Computed values

CaHg<sub>2</sub> (P6/mmm)
functional: MS2
mean atomic volume: 25.0 A^3/atom